Simulation summary

- gallium (Ga) [#63], under 6 GPa: HSE06 hybrid DFT DOS within ~0.2 eV of E_F 0.283 states/eV per atom, ⟨v_F⟩ 15.39 10⁵ m/s
- Al4Ta [#87]: HSE06 hybrid DFT enthalpy of formation -0.21 eV/atom